Calculated properties

We ran BEEF-vdW on TaVC₂ (P4mm) and found that its average volume per atom is 10.3 Å3/atom.
We ran r2SCAN+D3(BJ)-ATM on Au₂AgRbSe₂ (C2/m) and found that its average volume per atom is 28.7 Å3/atom.